DFT results

| formula | space group | system | theory | remark | surface energy [J/m^2] |
|---|---|---|---|---|---|
| triclinic AuCuSn₃ | P-1 | (010) face, 13.8 Å film | HSEsol | doubtful: it includes the strain energy of another functional's geometry | 0.48 |
| cubic Hf₃Si | Pm-3m | (111) face, 9.7 Å film | PET-OMAD-S (machine-learned potential) | - | 1.72 |
| tetragonal Sc₄FeGa₃ | P4/mmm | (110) face, 6.8 Å film | hybrid DFT (HSE06) | doubtful: it includes the strain energy of another functional's geometry | 1.15 |
| Sr2AgAl | P21/m | (010) surface, 7.0 Å film | DFT (LDA) | - | 0.86 |
| trigonal CoCuSnBi | P3m1 | (11-20) face, 6.1 Å film | DFT (r2SCAN) | - | 1.05 |
| monoclinic Ba₂Zr₃O₈ | C2/m | (110) face, 5.7 Å film | hybrid DFT (HSE06) | - | 0.85 |
| monoclinic RhNbO₄ | P2/c | (001) face, 5.1 Å film | DFT-PBEsol | - | 1.39 |
| monoclinic MoRuNi | P2₁/m | (010) face, 4.2 Å film | hybrid DFT (HSE06) | doubtful: it includes the strain energy of another functional's geometry | 2.57 |
| tetragonal YCuSb₂ | P4/nmm | (100) face, 8.5 Å film | DFT-PBEsol | - | 0.95 |
| tetragonal Ti₂NbRh₃ | P4/mmm | (110) face, 6.2 Å film | optB88-vdW | doubtful: it includes the strain energy of another functional's geometry | 2.11 |
| Sr5Si4 | C2/m | (010) surface, 9.6 Å film | DFT (LDA) | doubtful: it includes the strain energy of another functional's geometry | 1.07 |
| tetragonal Fe₃Al | I4/mmm | (100) face, 10.0 Å film | HISS | doubtful: it includes the strain energy of another functional's geometry | 1.56 |
| Hf4SnC2Se | P-6m2 | (11-20) surface, 6.7 Å film | optPBE-vdW | doubtful: it includes the strain energy of another functional's geometry | 2.15 |
| rhombohedral B₂PSb | R3m | (11-20) face, 10.4 Å film | DFT (r2SCAN) | - | 1.16 |
| tetragonal Ta₄WMn₅ | P4/mmm | (101) face, 11.8 Å film | DFT (r2SCAN) | - | 3.71 |
| rhombohedral Ga₃B₂P₃Sb₂ | R3m | (11-20) face, 3.8 Å film | DFT-PBEsol | - | 0.44 |
| tetragonal ErCu₂Si₂ | I4/mmm | (100) face, 3.9 Å film | DFT-PBEsol | - | 1.64 |
| monoclinic Ag₅BiTe₆ | C2/m | (010) face, 6.2 Å film | hybrid DFT (HSE06) | doubtful: it includes the strain energy of another functional's geometry | 0.36 |
| CsKPt2O4 | Amm2 | (010) surface, 12.7 Å film | MACE-MPA-0 (machine-learned potential) | - | 0.15 |
| cubic PtZnIn | F-43m | (110) face, 4.3 Å film | DFT-PBEsol | - | 0.99 |
| orthorhombic Sc₆Au₅Ga | Cmmm | (010) face, 7.1 Å film | DFT (r2SCAN) | - | 1.21 |
| orthorhombic TaVSi | Pnma | (001) face, 7.8 Å film | DFT (r2SCAN) | - | 3.02 |
| hexagonal Ru₃Co | P6₃/mmc | (0001) face, 8.3 Å film | MS0 | doubtful: it includes the strain energy of another functional's geometry | 2.86 |
| rhombohedral Sc₂SbTe | R3m | (11-20) face, 4.0 Å film | MS0 | doubtful: it includes the strain energy of another functional's geometry | 0.73 |
| trigonal Zn₂Al₃ | P-3m1 | (11-20) face, 9.8 Å film | DFT (r2SCAN) | - | 0.91 |
| tetragonal Sc₃Mo₄ | I4/mmm | (100) face, 7.9 Å film | DFT-PBEsol | - | 2.32 |
| Ca2In2Bi3 | C2/m | (100) surface, 8.1 Å film | HSE03 | doubtful: it includes the strain energy of another functional's geometry | 0.46 |
| monoclinic Pt₂Ni₅ | C2/m | (100) face, 4.0 Å film | MEAM (force field) | - | 2.39 |
| monoclinic Ba₃Zn₄Ge₂ | C2/m | (010) face, 4.4 Å film | DFT (r2SCAN) | - | 0.68 |
| tetragonal Ti₂TaMn | P4/mmm | (110) face, 4.2 Å film | MACE-MPA-0 (machine-learned potential) | - | 1.89 |
| tetragonal ordered Ga₀.₂Al₀.₈As₀.₄Sb₀.₆ | I-4m2 | (100) face, 4.2 Å film | DFT-PBEsol | - | 0.55 |
| orthorhombic Ta₅NbW₆ | Immm | (001) face, 6.8 Å film | DFT (r2SCAN) | - | 3.19 |